DFT results

[ωB97X-D3(BJ)] gaseous Ti(tBu)(OMe)3⁻, doublet, anion of: (tert-butyl)trimethoxotitanium: widest angle at titanium between two Ti–O bonds = 122 °